{"formula": "Hf2Co3Ni4 intermetallic", "sg": "#12", "xc": "r2SCAN meta-GGA", "site magnetic moment (max.) [μB]": 1.63, "magnetisation μ0M [T]": 0.00, "absolute DOS spin polarization at EF [%]": 0.00, "energetic preference for ferromagnetism over the lowest-lying alternative ordering [meV per magnetic atom]": -9}
{"formula": "magnesium manganese telluride MgMnTe2", "sg": "#122", "xc": "the RPA on the spins' coupling (on r2SCAN+U's orbitals)", "E_AFM − EFM (RPA) [meV per magnetic atom]": -25, "single-anion-mediated magnetic coupling from the RPA [meV]": -6.1}
{"formula": "tantalum gallium carbide Ta3GaC", "sg": "#63", "xc": "r2SCAN meta-GGA", "computed energy gap [eV]": 0.0}
{"formula": "Zr5Rh intermetallic", "sg": "#63", "case": "(112) surface plane", "xc": "r2SCAN meta-GGA", "surface energy [J/m²]": 1.8}
{"formula": "erbium iron silicide Er3Fe2Si3", "sg": "#63", "case": "(010) surface plane, no spin", "xc": "GGA-PBEsol", "surface energy [J/m²]": 1.2}
{"formula": "TaRuSb", "sg": "F-43m", "xc": "r2SCAN+rVV10", "mass density [g cm⁻³]": 11.61, "E_compound − E_competing phases [meV atom⁻¹]": -118, "cohesive energy of the solid [eV/atom]": 6.40}
{"formula": "mercury niobium oxide HgNb2O6", "sg": "#12", "xc": "AFQMC on cohesion (with the RPA's size correction)", "cohesive energy from auxiliary-field quantum Monte Carlo [eV/atom]": 5.769, "correlation share of E_coh [%]": 45}
{"formula": "potassium sodium yttrium fluoride K2NaYF6", "sg": "#225", "xc": "the RPA on the bulk modulus (on r2SCAN's orbitals)", "B_RPA [GPa]": 41}